{"compound": "alpha-AlF3 (01-12), 6-fold coordinated site", "system": "reaction Al(hfac)2* + F* + Hhfac(g) → Al(hfac)3* + HF(g) at a top Al atom (originally bonded to 6 F), 1.92 nm² cell", "method": "r2SCAN+rVV10", "remark": "not checked against measurements; a state may be metastable", "ΔE_uptake of the ligand [eV]": 1.50}
{"compound": "amorphous ZrF4", "system": "reaction Zr(OCH3)2* + F* + Si(CH3)3(OCH3)(g) → Zr(OCH3)3* + SiF(CH3)3(g) at a top Zr atom (originally bonded to 6 F), 1.39 nm² cell", "method": "r2SCAN+rVV10", "remark": "not checked against measurements; a state may be metastable; one site of one small amorphous model", "ΔE_uptake of the ligand [eV]": -0.25}
{"compound": "fluorinated α-Al2O3(0001), with 10.2 F per nm²", "system": "reaction Al* + F* + Hdmae(g) → Al(dmae)* + HF(g) (dmae = 2-dimethylaminoethoxide) at a top Al atom (originally bonded to 3 F and 3 O), in a rebuilt form of the surface, 1.37 nm² cell", "method": "r2SCAN+rVV10", "remark": "not checked against measurements; the surface has many rebuilt forms, and lower ones may exist", "ΔE_uptake of the ligand [eV]": -2.25}
{"compound": "fluorinated monoclinic ZrO2(-111), with 18.0 F per nm²", "system": "reaction Zr(C2H5)2* + F* + C2H6(g) → Zr(C2H5)3* + HF(g) at a top Zr atom (originally bonded to 6 F; already out on the surface, 6.4 Å from its lattice site), in a rebuilt form of the surface, 1.33 nm² cell", "method": "HSE06-D3(BJ)//r2SCAN+rVV10", "remark": "not checked against measurements; the last uptake includes an O atom's return to its site; the surface has many rebuilt forms, and lower ones may exist; the surface is metastable, as it has a lower form", "ΔE_uptake of the ligand [eV]": 2.38}
{"compound": "GaF3(01-12) slab with one more GaF3 unit", "system": "reaction GaI2* + F* + SiI4(g) → GaI3* + SiFI3(g) at the added Ga atom (originally bonded to 6 F), 2.01 nm² cell", "method": "RPBE//r2SCAN+rVV10", "remark": "not checked against measurements; a state may be metastable", "ΔE_uptake of the ligand [eV]": -0.63}